First-principles data

C$_{5}$Si (P3m1, No. 156)
functional: PET-OMat-S (machine-learned potential)
V/N: 7.3 Å³ per atom